compound & symmetry & functional & total magnetic moment per atom [μB per atom] \\
\hline
EuIn2Ir4Ge4 & I-42m & PBE+U & 0.00 \\